| Compound | Space group | Case | Functional | Remark | Result |
|---|---|---|---|---|---|
| rutile (TiO2) | - | pair made of Al substituting for Ti and Mg substituting for Ti (AlTi–MgTi), charge 0, spin 1/2, about C1 symmetry, nucleus: Al with 6 O at 1.77 to 2.04 Å, part of the defect, 2.04 Å from the atom with the most spin | HSE06 | a lower, rearranged state exists | quadrupole coupling eQVzz/h of ²⁷Al 5.96 MHz; field-gradient asymmetry η 0.72; net spin on the atom (in its Voronoi cell) -0.004 electrons; net s spin on the atom (in its PAW sphere) -0.001 electrons; net p spin on the atom (in its PAW sphere) -0.002 electrons; net d spin on the atom (in its PAW sphere) -0.001 electrons |
| wurtzite AlN | P63mc | B on Al's site next to interstitial N, charge 0, spin 1/2, about Cs symmetry, nucleus: Al with 5 N at 1.86 to 2.28 Å, 2.28 Å from the atom with the most spin, mean of 2 alike | PBEsol on HSE06 geometries | - | quadrupole coupling eQVzz/h of ²⁷Al 9.44 MHz; net spin on the atom (in its Voronoi cell) 0.022 electrons |
| corundum (Al2O3) | - | Pd substituting for Al (PdAl), charge -1, spin 1, about C3 symmetry, nucleus: Al with 6 O at 1.79 to 2.01 Å, 3.22 Å from the atom with the most spin, mean of 3 alike | r2SCAN on HSE06 geometries | - | quadrupole coupling eQVzz/h of ²⁷Al -4.83 MHz; net spin on the atom (in its Voronoi cell) 0.001 electrons |
| m-ZrO2 | - | pair made of Al substituting for Zr and Si substituting for Zr (AlZr–SiZr), charge 0, spin 1/2, about C1 symmetry, nucleus: Al with 6 O at 1.87 to 2.02 Å, part of the defect, 4.98 Å from the atom with the most spin | PBEsol on HSE06 geometries | a lower, rearranged state exists | quadrupole coupling eQVzz/h of ²⁷Al 5.69 MHz; net spin on the atom (in its Voronoi cell) 0.000 electrons |
| HfZrO4 | Pc | Al on Zr's site next to Al on Zr's site, polar orthorhombic phase, Hf and Zr in alternate (001) planes, charge -1, spin 1/2, about C1 symmetry, nucleus: Al with 5 O at 1.86 to 2.20 Å, part of the defect, 2.74 Å from the atom with the most spin | r2SCAN on HSE06 geometries | this charge is never the stable one | quadrupole coupling eQVzz/h of ²⁷Al 6.51 MHz; net spin on the atom (in its Voronoi cell) -0.002 electrons |
| cubic Y2O3 | - | Al substituting for Y (AlY), charge +2, spin 1, on the Y site with 6 O at a mean 2.28 Å, about C2 symmetry, nucleus: Al with 4 O at 1.82 to 1.86 Å, part of the defect, 2.89 Å from the atom with the most spin | r2SCAN on HSE06 geometries | - | quadrupole coupling eQVzz/h of ²⁷Al -1.94 MHz; net spin on the atom (in its Voronoi cell) -0.011 electrons |
| rutile GeO2 | - | pair made of Al substituting for Ge and Al substituting for Ge (AlGe–AlGe), charge -1, spin 1/2, about Cs symmetry, nucleus: Al with 6 O at 1.84 to 2.01 Å, part of the defect, 2.01 Å from the atom with the most spin | HSE06 | - | quadrupole coupling eQVzz/h of ²⁷Al -4.72 MHz; field-gradient asymmetry η 0.86; net spin on the atom (in its Voronoi cell) -0.007 electrons; net s spin on the atom (in its PAW sphere) -0.002 electrons; net p spin on the atom (in its PAW sphere) -0.003 electrons; net d spin on the atom (in its PAW sphere) -0.002 electrons |